Computed values

RPBE-D3//r2SCAN+rVV10 run on ZrCp(NMe2)3 adsorbed on fluorinated monoclinic HfO2(-111), with 18.3 F per nm², coverage 0.76 per nm², intact (remark: not checked against measurements; partly dissociated, with a bond stretched by over 18%; the surface is metastable, as it has a lower form; a bond of the surface opens) finished: adsorption energy (negative if bound) = -2.06 eV
HSE06-D3//r2SCAN+rVV10 run on SiH(NMe2)3 adsorbed on Si(100)-(2×1), with one NH2 and one H on each dimer, and every NH2 on the same side of the row, coverage 0.85 per nm², intact (remark: not checked against measurements) finished: adsorption energy (negative if bound) = -0.69 eV